{"formula": "Hg4ZnSe4Te", "sg": "Imm2", "case": "+2% biaxial strain in the (001) plane, other dimensions held", "xc": "PBEsol", "energy relative to the unstrained cell [meV/atom]": 7.180, "mean in-plane stress, positive in tension [GPa]": 1.970}
{"formula": "CoIrPt₄Al₈", "sg": "C2/m", "case": "(010) plane strained biaxially by -2.4%, remaining dimensions unchanged", "xc": "PET-OMAD-S (machine-learned potential)", "energy relative to the unstrained cell [meV/atom]": 22.32, "mean in-plane stress, positive in tension [GPa]": -10.69}
{"formula": "Cs2LiYI6", "sg": "Fm-3m", "case": "+2% uniaxial strain along [110]", "xc": "MS-PBEl", "energy relative to the unstrained cell [meV/atom]": 0.806, "uniaxial stress, positive in tension [GPa]": 0.242}
{"formula": "Hf2FeCo6", "sg": "C2/m", "case": "+3% biaxial strain in the (010) plane", "xc": "PBEsol", "remark": "doubtful", "energy relative to the unstrained cell [meV/atom]": 20.80}
{"formula": "In₆AlP₅Sb₂", "sg": "R3m", "case": "(0001) in-plane biaxial strain of -2.4%", "xc": "r²SCAN", "energy relative to the unstrained cell [meV/atom]": 13.15, "mean in-plane stress, positive in tension [GPa]": -3.269}
{"formula": "MgZn6Se5Te2", "sg": "R3m", "case": "+1.6% biaxial strain in the (0001) plane, other dimensions held", "xc": "PBEsol", "energy relative to the unstrained cell [meV/atom]": 4.615, "mean in-plane stress, positive in tension [GPa]": 1.972}
{"formula": "A15 V₃Ir", "sg": "Pm3̄n", "case": "(110) in-plane biaxial strain of +2.4%", "xc": "MACE-MPA-0 (machine-learned potential)", "energy relative to the unstrained cell [meV/atom]": 16.64, "mean in-plane stress, positive in tension [GPa]": 7.910}
{"formula": "Sr₅CaO₆", "sg": "C2/m", "case": "(010) in-plane biaxial strain of -2%", "xc": "PBEsol", "energy relative to the unstrained cell [meV/atom]": 8.704, "mean in-plane stress, positive in tension [GPa]": -4.197}
{"formula": "YSc2Al2N5", "sg": "R3m", "case": "-3% biaxial strain in the (0001) plane, other dimensions held", "xc": "PBEsol", "energy relative to the unstrained cell [meV/atom]": 34.40, "mean in-plane stress, positive in tension [GPa]": -18.08}
{"formula": "Ta₂N", "sg": "P3̄1m", "case": "uniaxial ε_[11̄00] = +2.4%, ε⊥ = 0", "xc": "r²SCAN", "remark": "doubtful", "energy relative to the unstrained cell [meV/atom]": 11.17}
{"formula": "MgTiAg4", "sg": "Cmmm", "case": "+0.75% uniaxial strain along [100]", "xc": "MACE-MPA-0 (machine-learned potential)", "energy relative to the unstrained cell [meV/atom]": 0.448, "uniaxial stress, positive in tension [GPa]": 1.067}
{"formula": "chalcopyrite AgGaS₂", "sg": "I4̄2d", "case": "+1% uniaxial strain parallel to [100]", "xc": "PBEsol", "energy relative to the unstrained cell [meV/atom]": 0.246, "uniaxial stress, positive in tension [GPa]": 0.405}
{"formula": "MgTiFe₄", "sg": "F4̄3m", "case": "uniaxial ε_[111] = +1%, ε⊥ = 0", "xc": "PBEsol", "remark": "doubtful", "energy relative to the unstrained cell [meV/atom]": 1.042, "uniaxial stress, positive in tension [GPa]": 2.943}
{"formula": "C₁₀H₁₄O₄Pt", "sg": "P1̄", "case": "(001) in-plane biaxial strain of -2.4%", "xc": "rVV10", "energy relative to the unstrained cell [meV/atom]": 1.134, "mean in-plane stress, positive in tension [GPa]": -0.889}
{"formula": "SnGe₂SiO₈", "sg": "Cmmm", "case": "+0.8% uniaxial strain parallel to [010]", "xc": "rigid-ion Morse (force field)", "energy relative to the unstrained cell [meV/atom]": 0.777, "uniaxial stress, positive in tension [GPa]": 3.159}
{"formula": "MnNi2", "sg": "P21/m", "case": "-1.5% uniaxial strain along [100]", "xc": "MEAM (force field)", "energy relative to the unstrained cell [meV/atom]": 1.731, "uniaxial stress, positive in tension [GPa]": -3.313}
{"formula": "Rb₃KCu₂Sb₂", "sg": "Pm", "case": "uniaxial ε_[100] = -3.6%, ε⊥ = 0", "xc": "r²SCAN", "energy relative to the unstrained cell [meV/atom]": 4.352, "uniaxial stress, positive in tension [GPa]": -1.076}
{"formula": "epsilon-Ag₃Sn", "sg": "Pmmn", "case": "(100) in-plane biaxial strain of +1%", "xc": "PET-OMat-S (machine-learned potential)", "energy relative to the unstrained cell [meV/atom]": 0.998, "mean in-plane stress, positive in tension [GPa]": 0.800}
{"formula": "Zr2MnIr2CuAl2", "sg": "Fmm2", "case": "+2.25% biaxial strain in the (100) plane", "xc": "MACE-MPA-0 (machine-learned potential)", "energy relative to the unstrained cell [meV/atom]": 10.93, "mean in-plane stress, positive in tension [GPa]": 4.684}
{"formula": "Sc₃Se₂S₂", "sg": "C2/m", "case": "-1% uniaxial strain parallel to [010]", "xc": "PET-OMat-S (machine-learned potential)", "energy relative to the unstrained cell [meV/atom]": 0.669, "uniaxial stress, positive in tension [GPa]": -0.925}
{"formula": "FePd2Se2", "sg": "Ibam", "case": "-2.4% uniaxial strain along [010], other dimensions held", "xc": "r²SCAN", "remark": "doubtful", "energy relative to the unstrained cell [meV/atom]": 3.838, "uniaxial stress, positive in tension [GPa]": -3.188}
{"formula": "In₃Ga₄SbAs₆", "sg": "R3m", "case": "(0001) in-plane biaxial strain of -2%", "xc": "PET-OMAD-S (machine-learned potential)", "energy relative to the unstrained cell [meV/atom]": 8.170, "mean in-plane stress, positive in tension [GPa]": -2.548}
{"formula": "AlB₄Sb₃As₂", "sg": "R3m", "case": "+0.75% uniaxial strain parallel to [112̄0]", "xc": "MACE-MPA-0 (machine-learned potential)", "remark": "doubtful", "energy relative to the unstrained cell [meV/atom]": 0.297, "uniaxial stress, positive in tension [GPa]": 0.705}
{"formula": "white tin (Sn)", "case": "sheared by +4.5% between the [110] and [001] axes", "xc": "GFN1-xTB (tight binding)", "energy relative to the unstrained cell [meV/atom]": -1.265, "shear stress [GPa]": -0.529}
{"formula": "Co₅Ni₃", "sg": "Cmmm", "case": "+1.5% uniaxial strain parallel to [100]", "xc": "MEAM (force field)", "energy relative to the unstrained cell [meV/atom]": 1.444, "uniaxial stress, positive in tension [GPa]": 2.811}
{"formula": "Fe₉CoPt₂", "sg": "C2/m", "case": "(001) in-plane biaxial strain of +3%", "xc": "EAM (force field)", "energy relative to the unstrained cell [meV/atom]": 22.38, "mean in-plane stress, positive in tension [GPa]": 9.593}
{"formula": "Mg₂LaTaO₆", "sg": "R3̄", "case": "+1% uniaxial strain parallel to [112̄0]", "xc": "N12", "energy relative to the unstrained cell [meV/atom]": 0.768, "uniaxial stress, positive in tension [GPa]": 2.211}
{"formula": "C₆H₁₁NO₂", "sg": "P1̄", "case": "uniaxial ε_[010] = +1.5%, ε⊥ = 0", "xc": "r²SCAN+D3(BJ)-ATM", "energy relative to the unstrained cell [meV/atom]": 0.124}
{"formula": "Mn5Fe2Ni7", "sg": "P4/mmm", "case": "+3.6% biaxial strain in the (001) plane, other dimensions held", "xc": "MEAM (force field)", "energy relative to the unstrained cell [meV/atom]": 26.84, "mean in-plane stress, positive in tension [GPa]": 9.363}
{"formula": "U₂Pt₂Sn", "sg": "P4/mbm", "case": "sheared by +1.5% between the [100] and [001] axes", "xc": "CHGNet 0.3.0 (machine-learned potential)", "energy relative to the unstrained cell [meV/atom]": 0.179, "shear stress [GPa]": 0.177}
{"formula": "PtRhNiAl3", "sg": "P4mm", "case": "+1.2% uniaxial strain along [110]", "xc": "SevenNet-l3i5 (machine-learned potential)", "energy relative to the unstrained cell [meV/atom]": 0.478, "uniaxial stress, positive in tension [GPa]": 0.967}
{"formula": "ordered Cd₀.₅Zn₀.₅Te", "sg": "Pna2₁", "case": "-2.4% uniaxial strain parallel to [001]", "xc": "bond-order (force field)", "energy relative to the unstrained cell [meV/atom]": 3.771, "uniaxial stress, positive in tension [GPa]": -1.638}